DFT results

- AlInAsSb (11-20) surface (R3m, No. 160), 8.7 Å film: PBEsol γ_surf 0.57 J m-2